Calculated properties

alpha-Co2P2O7 (P2_1/c) | r2SCAN+U | magnetic moment per atom: 0.00 μB per atom
RuSnSi2As5 (P-1) | r2SCAN+rVV10 | magnetic moment per atom: 0.00 μB per atom
ordered Mg2Ge0.25Si0.75O4 (Cm) | r2SCAN meta-GGA | magnetic moment per atom: 0.00 μB per atom
mercury iron oxide HgFeO3 (R-3c) | r2SCAN meta-GGA (remark: the magnetic order is undecided) | magnetic moment per atom: 0.80 μB per atom
CuHg3AlO5 (P-3m1) | r2SCAN+rVV10 (remark: the magnetic order is undecided) | magnetic moment per atom: 0.06 μB per atom
Cu4SiO6 (I-42d) | r2SCAN+U | magnetic moment per atom: 0.00 μB per atom
ordered FeSn0.5Ge0.5 (P4/nmm) | r2SCAN meta-GGA (remark: the magnetic order is undecided) | magnetic moment per atom: 0.00 μB per atom
Au2HfO5 (P-1) | r2SCAN meta-GGA | magnetic moment per atom: 0.00 μB per atom